We ran PBE0 on a nearest-neighbor N_i–S_O pair in monoclinic hafnium oxide in P21/c (remark: S_O–N_i(-3) may not be converged; S_O–N_i can rearrange into a lower defect; N_i(-3) can rearrange into a lower defect; the host may rearrange around N_i(-3); N_i can rearrange into a lower defect; a level of S_O–N_i may be missing) and found that its binding energy for S_O^0 + N_i^-3 -> (S_O-N_i)^-3 (positive if bound) is 0.44 eV.